Relaxed structures from a DFT study of interstitial Li at the Ga core of the 90° Shockley partial in GaP (F-43m)

They can include metastable forms and reference structures, such as a clean host or a free molecule. Learned potentials proposed many of the starting structures, and made any amorphous part.

The defect in the dipole's cell (Ga288LiP288, charge -1), relaxed in r2SCAN:
577
Lattice="18.8726 -18.9398 0.0166 21.1277 18.9398 -0.0294 0 0 15.4207" pbc="T T T"
P 19.635 -16.18 0.03
Ga 21.831 -15.379 0.021
P 15.068 -13.022 0.029
P 21.741 -13.021 0.016
Ga 17.295 -12.229 0.026
P 10.561 -9.869 0.03
P 17.273 -9.86 0.016
Ga 12.802 -9.063 0.01
Ga 19.502 -9.074 0.01
P 19.541 -6.709 0.005
Ga 28.33 -6.017 0.005
Ga 8.264 -5.893 0.02
Ga 15.103 -5.907 0.003
P 34.783 -3.584 0.04
P 8.173 -3.525 0.018
Ga 3.641 -2.761 0.017
P 17.843 -0.406 -0.007
P 36.673 -0.41 0.01
Ga 1.045 0.396 0.033
Ga 7.561 0.412 0.044
P 34.064 2.706 0.026
P 7.338 2.785 -0.006
Ga 36.281 3.545 0.017
Ga 16.027 3.624 -0.006
P 22.69 5.919 -0.007
P 29.437 5.853 0.027
P 16.081 5.962 0
Ga 18.287 6.735 -0.007
Ga 24.934 6.693 -0.003
Ga 31.686 6.668 0.019
P 18.295 9.086 0
P 24.959 9.063 -0.001
Ga 13.875 9.837 0.017
Ga 20.506 9.873 -0.005
Ga 27.196 9.852 0.012
P 20.459 12.23 -0.002
P 27.165 12.226 0
Ga 16.019 13.009 0.01
Ga 22.673 13.016 -0.006
P 22.56 15.376 -0.008
Ga 18.085 16.173 0.006
Ga 30.526 -2.894 0.117
P 3.296 -0.406 0.075
Ga 34.391 0.321 0.085
Ga 29.435 3.453 0.066
P 13.836 12.178 0.054
Ga 13.471 0.604 0.209
P 30.878 -0.668 0.38
Ga 11.264 0.64 1.245
P 11.787 -3.444 1.791
Ga 23.42 0.396 1.843
P 10.567 2.84 1.829
P 25.042 -12.983 1.919
Ga 20.638 -12.228 1.943
P 13.91 -9.873 1.944
P 20.608 -9.867 1.936
P 27.22 -9.863 1.91
Ga 16.153 -9.075 1.946
Ga 22.821 -9.074 1.931
Ga 29.443 -9.13 1.922
P 29.432 -6.804 1.92
P 16.195 -6.699 1.944
P 22.847 -6.719 1.926
P 9.454 -6.637 1.942
Ga 18.443 -5.916 1.935
Ga 25.064 -5.946 1.918
Ga 11.716 -5.836 1.88
P 18.573 -3.55 1.935
P 25.15 -3.588 1.911
Ga 27.367 -2.831 1.904
Ga 14.143 -2.705 1.902
Ga 20.823 -2.75 1.917
P 27.656 -0.475 1.862
P 21.147 -0.396 1.9
Ga 16.858 0.404 1.946
Ga 37.761 0.395 1.928
P 4.065 2.774 1.936
P 17.053 2.766 1.921
P 23.707 2.752 1.9
Ga 25.997 3.504 1.902
Ga 6.235 3.614 1.899
Ga 19.27 3.563 1.92
Ga 12.732 3.69 1.894
P 32.799 5.814 1.941
P 19.365 5.923 1.921
P 26.063 5.886 1.917
P 12.771 6.01 1.919
Ga 8.37 6.743 1.874
Ga 14.988 6.735 1.926
Ga 21.588 6.716 1.92
P 14.985 9.073 1.939
P 21.614 9.079 1.924
P 28.338 9.057 1.94
Ga 17.186 9.868 1.927
Ga 23.841 9.866 1.925
P 17.139 12.217 1.929
P 23.806 12.233 1.926
Ga 19.337 13.014 1.926
Ga 26.034 13.025 1.93
P 19.225 15.366 1.921
Ga 21.414 16.168 1.919
P 21.123 18.529 1.924
P 16.317 -16.178 1.963
Ga 18.525 -15.378 1.96
P 18.425 -13.016 1.95
Ga 13.909 -12.267 1.959
Ga 9.443 -9.041 1.959
Ga 31.617 -5.981 2.013
P 4.794 -3.546 1.96
Ga 7.004 -2.728 1.975
Ga 33.718 -2.708 1.975
P 14.659 -0.388 1.97
P 33.307 -0.418 2.007
Ga 4.391 0.424 1.993
P 30.51 2.616 2.026
Ga 32.86 3.385 1.969
Ga 28.322 6.658 1.959
P 31.572 -3.651 2.075
P 6.693 -0.335 2.11
Ga 29.88 0.299 2.201
Li 9.168 -0.755 2.324
P 11.351 -0.362 3.53
Ga 26.586 0.367 3.734
Ga 26.118 -9.111 3.842
P 26.117 -6.774 3.844
P 12.816 -6.639 3.842
Ga 28.338 -6.081 3.842
P 28.335 -3.767 3.82
P 21.886 -3.559 3.846
Ga 24.114 -2.773 3.835
Ga 10.822 -2.689 3.8
P 24.377 -0.416 3.819
Ga 34.553 0.359 3.763
P 13.754 2.779 3.809
P 20.356 2.763 3.843
Ga 15.967 3.557 3.844
Ga 22.602 3.555 3.831
Ga 9.486 3.664 3.778
P 22.702 5.924 3.841
P 9.473 5.998 3.795
Ga 18.264 6.706 3.848
Ga 24.946 6.708 3.841
Ga 11.679 6.754 3.846
P 11.669 9.084 3.848
P 24.98 9.087 3.848
P 19.645 -16.176 3.887
Ga 21.843 -15.374 3.888
P 15.082 -13.017 3.882
P 21.744 -13.019 3.872
Ga 17.306 -12.226 3.877
Ga 23.947 -12.227 3.861
P 10.56 -9.873 3.882
P 17.281 -9.861 3.869
P 23.909 -9.877 3.856
Ga 19.508 -9.075 3.864
Ga 12.794 -9.038 3.863
P 19.545 -6.713 3.859
Ga 15.083 -5.879 3.869
Ga 21.77 -5.918 3.852
Ga 8.342 -5.781 3.871
P 34.836 -3.593 3.863
P 15.184 -3.506 3.876
P 8.364 -3.341 3.872
Ga 3.62 -2.768 3.888
Ga 17.478 -2.739 3.861
P 3.301 -0.407 3.889
P 17.832 -0.39 3.91
P 36.795 -0.409 3.895
Ga 1.067 0.401 3.87
Ga 13.577 0.41 3.877
Ga 20.088 0.406 3.854
P 27.083 2.7 3.855
P 34.097 2.72 3.886
P 7.282 2.904 3.853
Ga 29.428 3.426 3.947
Ga 36.305 3.555 3.862
P 29.435 5.834 3.907
P 16.051 5.915 3.851
Ga 31.685 6.662 3.863
P 18.283 9.063 3.85
Ga 13.885 9.834 3.869
Ga 20.495 9.86 3.852
Ga 27.223 9.894 3.858
P 13.863 12.168 3.893
P 20.453 12.218 3.853
P 27.222 12.291 3.853
Ga 16.045 13.002 3.862
Ga 22.664 13.008 3.853
P 22.546 15.368 3.851
Ga 18.135 16.173 3.86
Ga 30.463 -2.909 4.021
Ga 7.673 0.614 4.158
P 29.917 -0.607 4.545
Ga 9.957 0.568 5.168
P 27.839 -0.604 5.472
Ga 27.361 -2.904 5.728
P 33.518 -0.44 5.711
P 10.524 2.815 5.681
Ga 12.73 3.578 5.749
Ga 8.377 6.738 5.739
P 16.323 -16.174 5.826
Ga 18.534 -15.376 5.822
P 18.427 -13.014 5.808
P 25.043 -12.975 5.802
Ga 13.948 -12.22 5.804
Ga 20.642 -12.227 5.803
P 20.609 -9.866 5.794
P 27.226 -9.86 5.77
P 13.927 -9.843 5.79
Ga 16.167 -9.063 5.794
Ga 22.823 -9.074 5.782
Ga 29.441 -9.108 5.792
Ga 9.44 -9.038 5.804
P 29.436 -6.775 5.791
P 16.206 -6.696 5.786
P 22.848 -6.72 5.78
P 9.448 -6.634 5.803
Ga 25.068 -5.958 5.772
Ga 31.643 -6.017 5.839
Ga 18.45 -5.915 5.785
Ga 11.709 -5.837 5.791
P 4.803 -3.557 5.799
P 18.577 -3.554 5.779
P 25.144 -3.606 5.765
P 11.776 -3.44 5.812
Ga 20.823 -2.754 5.773
Ga 33.753 -2.804 5.784
Ga 7.018 -2.699 5.795
Ga 14.098 -2.677 5.826
P 21.14 -0.401 5.779
Ga 4.283 0.407 5.848
Ga 16.691 0.41 5.829
Ga 23.367 0.415 5.753
Ga 37.839 0.41 5.8
P 4.064 2.772 5.801
P 17.029 2.762 5.777
P 23.686 2.766 5.767
Ga 25.959 3.544 5.753
Ga 32.95 3.533 5.807
Ga 6.238 3.622 5.808
Ga 19.26 3.552 5.768
P 12.756 5.931 5.758
P 19.36 5.917 5.774
P 26.049 5.913 5.776
P 32.847 5.908 5.796
Ga 14.966 6.705 5.78
Ga 21.586 6.707 5.77
Ga 28.308 6.683 5.805
P 14.978 9.052 5.792
P 21.612 9.071 5.777
P 28.332 9.073 5.791
Ga 17.185 9.844 5.779
Ga 23.84 9.857 5.777
P 17.15 12.193 5.779
P 23.804 12.223 5.777
Ga 19.346 13.005 5.787
Ga 26.028 13.022 5.777
P 19.243 15.361 5.787
Ga 21.434 16.171 5.791
P 21.2 18.539 5.807
P 31.615 -3.681 5.894
P 6.471 -0.385 5.892
P 14.389 -0.323 5.94
P 30.71 2.686 5.893
Ga 31.346 0.381 6.134
P 9.792 -0.378 7.376
Ga 26.844 0.378 7.518
Ga 10.397 -2.671 7.635
P 24.531 -0.408 7.606
Ga 34.543 0.357 7.628
Ga 9.497 3.628 7.629
Ga 21.848 -15.372 7.746
P 15.074 -13.014 7.739
P 21.754 -13.011 7.73
Ga 17.304 -12.224 7.736
Ga 23.947 -12.185 7.72
P 10.558 -9.858 7.738
P 17.276 -9.856 7.727
P 23.924 -9.838 7.712
Ga 12.801 -9.058 7.721
Ga 19.506 -9.071 7.721
Ga 26.142 -9.07 7.698
P 12.842 -6.677 7.7
P 19.544 -6.706 7.716
P 26.163 -6.719 7.701
Ga 28.382 -5.959 7.712
Ga 8.262 -5.883 7.734
Ga 15.1 -5.903 7.715
Ga 21.773 -5.915 7.707
P 21.895 -3.551 7.7
P 28.445 -3.596 7.696
P 34.832 -3.637 7.712
P 8.174 -3.519 7.732
P 15.229 -3.54 7.711
Ga 3.658 -2.76 7.747
Ga 17.498 -2.754 7.709
Ga 24.128 -2.755 7.682
P 17.831 -0.404 7.708
P 36.763 -0.419 7.712
Ga 20.063 0.408 7.689
P 27.119 2.728 7.651
P 34.089 2.71 7.737
P 7.336 2.778 7.707
P 20.34 2.764 7.7
P 13.819 2.886 7.7
Ga 16.012 3.615 7.705
Ga 22.585 3.561 7.693
Ga 36.31 3.558 7.726
P 22.687 5.923 7.703
P 29.436 5.858 7.73
P 9.468 5.966 7.658
P 16.077 5.955 7.707
Ga 11.679 6.717 7.683
Ga 18.283 6.731 7.704
Ga 24.931 6.698 7.706
Ga 31.681 6.683 7.716
P 11.672 9.051 7.689
P 18.295 9.082 7.711
P 24.957 9.067 7.71
Ga 13.88 9.823 7.722
Ga 20.507 9.867 7.708
Ga 27.194 9.858 7.719
P 20.466 12.225 7.714
P 27.164 12.23 7.71
Ga 16.049 12.96 7.706
Ga 22.68 13.014 7.712
P 22.574 15.373 7.715
Ga 18.125 16.152 7.712
P 19.652 -16.175 7.752
P 3.331 -0.403 7.819
Ga 1.096 0.403 7.785
Ga 7.597 0.399 7.784
Ga 29.436 3.46 7.76
P 13.852 12.165 7.755
Ga 30.672 -2.888 7.883
Ga 13.393 0.591 7.944
P 31.276 -0.598 8.394
Ga 11.168 0.587 9.005
P 33.306 -0.591 9.399
P 11.772 -3.429 9.508
P 27.673 -0.462 9.511
Ga 23.414 0.402 9.55
P 10.559 2.829 9.538
P 25.045 -12.982 9.631
P 20.612 -9.864 9.646
P 27.221 -9.865 9.621
Ga 22.826 -9.069 9.641
Ga 29.442 -9.14 9.629
P 29.43 -6.81 9.629
P 22.855 -6.713 9.633
Ga 18.441 -5.915 9.644
Ga 25.074 -5.938 9.624
Ga 11.708 -5.819 9.593
P 25.162 -3.578 9.61
P 18.569 -3.549 9.644
Ga 27.38 -2.823 9.611
Ga 14.125 -2.696 9.617
Ga 20.819 -2.748 9.624
P 21.144 -0.395 9.606
P 17.047 2.765 9.632
P 23.704 2.756 9.607
Ga 25.992 3.509 9.61
Ga 6.243 3.613 9.615
Ga 19.264 3.563 9.632
Ga 12.722 3.675 9.605
P 32.792 5.833 9.64
P 19.362 5.924 9.634
P 26.06 5.889 9.625
P 12.769 5.998 9.629
Ga 8.373 6.739 9.584
Ga 14.985 6.724 9.636
Ga 21.586 6.716 9.634
P 14.986 9.063 9.648
P 21.614 9.078 9.639
P 28.336 9.063 9.645
Ga 17.187 9.858 9.642
Ga 23.842 9.867 9.639
P 17.142 12.209 9.65
P 23.812 12.234 9.642
Ga 19.341 13.006 9.642
Ga 26.039 13.037 9.644
P 19.228 15.362 9.644
Ga 21.42 16.166 9.638
P 16.327 -16.173 9.677
Ga 18.539 -15.373 9.675
P 18.428 -13.013 9.661
Ga 13.91 -12.261 9.665
Ga 20.643 -12.225 9.655
P 13.908 -9.87 9.655
Ga 16.152 -9.073 9.655
Ga 9.44 -9.032 9.668
P 16.194 -6.698 9.654
P 9.45 -6.633 9.655
Ga 31.629 -6.057 9.727
P 4.827 -3.536 9.678
Ga 33.747 -2.91 9.652
Ga 7.055 -2.691 9.703
P 14.64 -0.382 9.685
Ga 4.463 0.409 9.723
Ga 16.837 0.403 9.659
Ga 37.756 0.405 9.656
P 30.486 2.647 9.742
P 4.078 2.763 9.653
Ga 32.838 3.419 9.651
Ga 28.316 6.668 9.661
P 21.116 18.528 9.651
P 31.586 -3.727 9.833
P 6.748 -0.334 9.833
Ga 29.838 0.344 9.979
P 11.317 -0.35 11.243
Ga 26.611 0.36 11.431
P 28.32 -3.776 11.525
P 21.886 -3.559 11.548
Ga 24.113 -2.771 11.534
Ga 10.752 -2.644 11.485
P 24.391 -0.414 11.512
P 36.595 -0.415 11.517
Ga 34.29 0.371 11.523
P 13.751 2.769 11.521
Ga 22.603 3.553 11.543
Ga 9.486 3.655 11.486
P 9.473 5.99 11.506
P 19.648 -16.178 11.601
Ga 21.849 -15.379 11.595
P 15.065 -13.029 11.589
P 21.744 -13.023 11.583
Ga 17.296 -12.235 11.586
Ga 23.946 -12.23 11.571
P 10.559 -9.869 11.589
P 17.275 -9.868 11.578
P 23.906 -9.88 11.566
Ga 19.503 -9.079 11.572
Ga 26.115 -9.116 11.552
Ga 12.792 -9.033 11.574
P 26.112 -6.779 11.552
P 19.543 -6.716 11.566
P 12.813 -6.635 11.551
Ga 28.333 -6.092 11.554
Ga 15.081 -5.877 11.579
Ga 21.768 -5.919 11.558
Ga 8.336 -5.782 11.59
P 34.811 -3.601 11.616
P 15.18 -3.505 11.584
P 8.36 -3.366 11.594
Ga 3.626 -2.768 11.591
Ga 17.475 -2.739 11.571
P 3.299 -0.408 11.596
P 17.835 -0.391 11.615
Ga 1.061 0.398 11.59
Ga 13.531 0.394 11.59
Ga 20.092 0.405 11.565
P 27.079 2.701 11.56
P 34.047 2.73 11.566
P 20.356 2.762 11.552
P 7.289 2.885 11.561
Ga 36.29 3.542 11.562
Ga 15.96 3.554 11.554
P 16.049 5.913 11.564
P 22.702 5.921 11.553
P 29.425 5.86 11.612
Ga 11.677 6.746 11.554
Ga 18.261 6.707 11.562
Ga 24.947 6.703 11.554
Ga 31.68 6.669 11.574
P 11.666 9.075 11.556
P 18.281 9.065 11.57
P 24.98 9.081 11.56
Ga 13.887 9.808 11.583
Ga 20.494 9.859 11.566
Ga 27.221 9.891 11.57
P 13.862 12.137 11.618
P 20.45 12.219 11.571
P 27.221 12.283 11.564
Ga 16.036 12.985 11.584
Ga 22.663 13.008 11.566
P 22.548 15.368 11.567
Ga 18.103 16.169 11.564
Ga 30.444 -2.927 11.749
Ga 29.406 3.468 11.662
Ga 7.722 0.581 11.829
P 29.861 -0.618 12.185
Ga 9.941 0.589 12.876
P 27.822 -0.628 13.183
Ga 27.333 -2.932 13.441
P 10.534 2.822 13.401
Ga 8.373 6.73 13.446
P 16.292 -16.181 13.525
Ga 18.513 -15.388 13.522
P 18.414 -13.024 13.517
P 25.04 -12.984 13.511
Ga 13.942 -12.225 13.518
Ga 20.631 -12.236 13.509
P 20.6 -9.874 13.502
P 27.217 -9.871 13.48
P 13.925 -9.847 13.498
Ga 16.165 -9.066 13.504
Ga 22.813 -9.083 13.491
Ga 29.433 -9.122 13.5
Ga 9.443 -9.045 13.52
P 29.417 -6.795 13.504
P 16.206 -6.699 13.493
P 22.836 -6.729 13.487
P 9.451 -6.643 13.514
Ga 25.054 -5.969 13.48
Ga 31.622 -6.038 13.55
Ga 18.451 -5.917 13.493
Ga 11.707 -5.829 13.498
P 4.8 -3.564 13.507
P 18.582 -3.556 13.485
P 25.118 -3.616 13.467
P 11.765 -3.432 13.49
Ga 20.83 -2.755 13.481
Ga 33.683 -2.787 13.534
Ga 7.015 -2.713 13.497
Ga 14.091 -2.681 13.534
P 21.157 -0.403 13.485
P 33.371 -0.433 13.488
Ga 4.289 0.401 13.546
Ga 16.703 0.41 13.534
Ga 23.392 0.406 13.464
Ga 37.688 0.39 13.481
P 4.066 2.766 13.51
P 17.033 2.763 13.486
P 23.69 2.76 13.477
Ga 25.963 3.533 13.471
Ga 32.916 3.527 13.532
Ga 6.241 3.614 13.504
Ga 12.736 3.585 13.454
Ga 19.263 3.551 13.478
P 12.758 5.936 13.47
P 19.362 5.916 13.486
P 26.052 5.905 13.488
P 32.841 5.903 13.502
Ga 14.968 6.707 13.493
Ga 21.588 6.705 13.481
Ga 28.307 6.685 13.526
P 14.977 9.052 13.513
P 21.612 9.069 13.489
P 28.332 9.073 13.504
Ga 17.179 9.856 13.497
Ga 23.84 9.854 13.488
P 17.134 12.209 13.51
P 23.802 12.219 13.488
Ga 19.331 13.018 13.496
Ga 26.026 13.016 13.485
P 19.215 15.377 13.498
Ga 21.409 16.176 13.49
P 21.098 18.538 13.478
P 31.569 -3.715 13.61
P 6.478 -0.396 13.576
P 14.406 -0.329 13.635
P 30.67 2.719 13.583
Ga 31.15 0.402 13.822
P 9.798 -0.377 15.136
Ga 10.412 -2.694 15.325
P 24.548 -0.415 15.326
Ga 26.88 0.358 15.261
Ga 9.502 3.634 15.338
Ga 23.935 -12.202 15.425
P 23.905 -9.859 15.421
Ga 26.119 -9.099 15.407
P 26.12 -6.76 15.411
P 12.844 -6.68 15.403
Ga 21.77 -5.918 15.419
P 28.35 -3.691 15.402
P 21.894 -3.553 15.412
P 15.235 -3.544 15.414
Ga 17.506 -2.755 15.417
Ga 24.128 -2.759 15.398
Ga 20.077 0.405 15.397
P 27.124 2.715 15.369
P 20.345 2.761 15.409
P 13.833 2.905 15.409
Ga 22.591 3.556 15.404
P 9.467 5.97 15.37
Ga 11.678 6.722 15.393
P 11.669 9.055 15.401
